Computed values

Formula	Space group	Case	Theory	Result
YDS	C2	-	GGA-PBEsol	weighted surface energy of the Wulff shape 0.48 J/m2; proportion of the equilibrium particle surface occupied by the dominant facet type 65 %; energy of formation of a 5 nm nanocrystal -3.164 eV atom⁻¹
La6ReO12	R-3	-	r²SCAN	weighted surface energy of the Wulff shape 0.68 J/m2; proportion of the equilibrium particle surface occupied by the dominant facet type 72 %; flatness of the minimum-surface-energy crystal shape 1; elongation of the Wulff shape 1.05; Wadell sphericity of the Wulff polyhedron 0.86; energy of formation of a 5 nm nanocrystal -3.245 eV atom⁻¹
YHg2	P6/mmm	face: (0 0 1)	r²SCAN	weighted surface energy of the Wulff shape 0.91 J/m2; proportion of the equilibrium particle surface occupied by the dominant facet type 56 %; flatness of the minimum-surface-energy crystal shape 1.23; elongation of the Wulff shape 1; Wadell sphericity of the Wulff polyhedron 0.96; energy of formation of a 5 nm nanocrystal -0.325 eV atom⁻¹
O9Sr8	P4/mmm	-	r²SCAN	weighted surface energy of the Wulff shape 0.51 J/m2; proportion of the equilibrium particle surface occupied by the dominant facet type 45 %; flatness of the minimum-surface-energy crystal shape 1.74; elongation of the Wulff shape 1; Wadell sphericity of the Wulff polyhedron 0.79; energy of formation of a 5 nm nanocrystal -2.716 eV atom⁻¹
Ca3GaN3	P63/m	-	r²SCAN	weighted surface energy of the Wulff shape 0.96 J/m2; proportion of the equilibrium particle surface occupied by the dominant facet type 39 %; flatness of the minimum-surface-energy crystal shape 1.52; elongation of the Wulff shape 1; Wadell sphericity of the Wulff polyhedron 0.88; energy of formation of a 5 nm nanocrystal -0.833 eV atom⁻¹
In4Se5	Pbcm	-	r2SCAN+rVV10	weighted surface energy of the Wulff shape 0.29 J/m2; proportion of the equilibrium particle surface occupied by the dominant facet type 54 %; flatness of the minimum-surface-energy crystal shape 2.32; elongation of the Wulff shape 1.09; Wadell sphericity of the Wulff polyhedron 0.78; energy of formation of a 5 nm nanocrystal -0.531 eV atom⁻¹
zirconium cobalt arsenide (Zr12Co4As13)	P-3m1	-	r²SCAN	weighted surface energy of the Wulff shape 0.55 J/m2; proportion of the equilibrium particle surface occupied by the dominant facet type 73 %; flatness of the minimum-surface-energy crystal shape 4.83; elongation of the Wulff shape 1; Wadell sphericity of the Wulff polyhedron 0.61; energy of formation of a 5 nm nanocrystal -0.929 eV atom⁻¹
cesium scandium sulfide (CsSc2S3)	P-3m1	-	r2SCAN+rVV10	weighted surface energy of the Wulff shape 0.52 J/m2; proportion of the equilibrium particle surface occupied by the dominant facet type 81 %; flatness of the minimum-surface-energy crystal shape 1.22; elongation of the Wulff shape 1; Wadell sphericity of the Wulff polyhedron 0.84; energy of formation of a 5 nm nanocrystal -1.952 eV atom⁻¹